compound; symmetry; case; measured; method; remark; net magnetic moment μ [μ_B/atom]
tetragonal MoSnO4 (110) surface; No. 109; 4.7 Å thin film; -; r2SCAN; not the ground state; 0.00
orthorhombic FeLa3C3 (100) surface; No. 63; 8.6 Å thin film; -; PBEsol; -; 0.26
monoclinic MoK2Cl4Br2; No. 12; -; -; WC; -; 0.22
Ni3CuAl3; R3m; (11-20) surface, 4.0 Å film; -; r2SCAN; -; 0.27
rhombohedral Ni3Pd (11-20) surface; No. 166; 5.1 Å thin film; -; HSE06; -; 0.75
rhombohedral Fe4Mn; No. 166; -; -; WC; -; 1.87
cattierite (CoS2); -; -; saturation moment per atom 0.27 μB (pyrite); HSEsol; -; 0.33
YFeIrSi2; I-4m2; (100) surface, 8.0 Å film; -; PBEsol; -; 0.15